| Crystal | Symmetry | Functional | Remark | Electron effective mass [m_e] |
|---|---|---|---|---|
| Fr2AgGaF6 | Fm-3m | mTASK | - | 0.52 |
| Na2CdS2 | P3m1 | SOGGA | - | 0.15 |
| monoclinic Fr2H6KRb3 | Cm | MGGAC | doubtful | 0.52 |
| rhombohedral CdMgO3Zn | R3m | DFT-r2SCAN | - | 0.23 |
| BaAg2SiS4 | I-42m | DFT-PBEsol | - | 0.23 |
| monoclinic As2Cu2Ga4S3Se | C2 | DFT-r2SCAN | - | 0.09 |
| RbVBr6 | C2/m | DFT-r2SCAN | doubtful | 2.01 |
| orthorhombic LuScTe3 | Cmc21 | HSE06+D3(BJ) | - | 0.54 |
| orthorhombic Li2NbO6Ta | Imm2 | MS0 | - | 0.58 |
| trigonal AlBaHSn | P3m1 | DFT-PBEsol | - | 0.40 |
| monoclinic BiGaK2O4 | P2/m | DFT (LDA) | - | 0.58 |
| monoclinic BeCdGeO2S2 | C2 | DFT (LDA) | - | 0.24 |
| As2Sb2S3Se3 | R3m | r2SCAN+D3(BJ) | - | 0.30 |
| orthorhombic Cd4HgS4Te | Imm2 | DFT-PBEsol | doubtful: the gap is so narrow that the bands may be inverted | 0.05 |
| tetragonal Cs2NaTaTe4 | I-42m | DFT-r2SCAN | - | 0.73 |
| tetragonal BaH6Mg2 | P4/mmm | EV93 | - | 0.42 |
| monoclinic Ba3Ra2Se6Sr | Cm | DFT-r2SCAN | doubtful | 0.43 |
| triclinic Cd2Hg2SSe2Te | P1 | r2SCAN+D3(BJ) | - | 0.03 |
| tetragonal F3KLi2 | I4/mmm | DFT (LDA) | - | 0.61 |
| cubic AlCl6LiRb2 | Fm-3m | DFT-r2SCAN | - | 0.57 |
| Cs2GeS3 | C2/m | DFT-PBEsol | - | 1.58 |
| rhombohedral S2Sb2Se | R-3m | r2SCAN+D3(BJ) | - | 0.20 |
| SeAsPO6F2 | P3 | r2SCAN+D3(BJ) | - | 1.35 |
| tetragonal Br4LiRu | I-4 | PBEsol+SOC | doubtful | 3.91 |
| orthorhombic CsO3Ta | Cmmm | DFT-r2SCAN | - | 0.49 |
| orthorhombic BaCaF6Sr | Imm2 | DFT-PBEsol | - | 0.52 |
| orthorhombic Cl6Fr2LiTl3 | Amm2 | r2SCAN+rVV10 | - | 0.64 |
| monoclinic CsInRbTe2Tl | Pm | DFT-r2SCAN | doubtful: two programs disagree under PBEsol | 0.56 |
| monoclinic Br5In3Na2 | C2/m | DFT-r2SCAN | doubtful | 0.41 |
| monoclinic H2ILi | P21/m | rVV10 | - | 0.57 |
| orthorhombic BrILu2S2 | Pmm2 | DFT (LDA) | - | 0.57 |
| monoclinic Cu2Se5Sr2Zr | C2/m | HLE16 | - | 0.71 |